Calculations on a slab model of the orthorhombic Pca21 ZrO2 (100) surface (free-standing, 6 cation layers) (polarization along c, 1×2 supercell of 51 Å², unpassivated, 1 Ta on Zr sites and 1 N on O sites, dopants at the surface cation layer) with r2SCAN on r2SCAN+rVV10 geometries (remark: not checked against measurements) yield a solution energy, taking up monoclinic TaON and giving off monoclinic ZrO2 of -0.061 eV per Ta and a change in vacuum-level offset upon doping (face nearer the dopants minus far face) of -0.28 eV.